DFT results

Calculations on gaseous BCl2(NHMe) (name: dichloro(methylamino)borane) with ωB97M-V//ωB97X-D3(BJ) (remark: not checked against measurements; the ion is at best metastable) yield an anion vertical detachment energy of 0.60 eV. Calculations on Be at an Ta site in a-TaN (avg. over sites) with RPBE on r2SCAN geometries (remark: not checked against measurements; a learned potential made the glass) yield a site-substitution energy against elemental bulk Be and Ta of 0.47 eV. Calculations on the removal of one surface atom as H2O(g) on initially bare amorphous Al2O3, after adsorbing 7.2 HCl per nm² (1.11 nm² cell) with rev-vdW-DF2//r2SCAN+rVV10 (remark: not checked against measurements; a rebuilt layer, which a real surface needn't reach; an upper bound; one patch of a glass that a learned potential made) yield an energy cost of removal at the easiest site found, with any ligands abstracted from the surface of 1.36 eV. Calculations on the gas-phase reaction GeBr2 → GeBr + Br with a collision-limit estimate on r2SCAN-D4//PBE0-D3(BJ) (remark: not checked against measurements) yield a log10 of the upper-bound first-order rate constant (s⁻¹) in the high-pressure limit at 200 °C of -21.7, a log10 of the upper-bound first-order rate constant (s⁻¹) in the high-pressure limit at 300 °C of -15.2 and a log10 of the upper-bound first-order rate constant (s⁻¹) in the high-pressure limit at 400 °C of -10.6.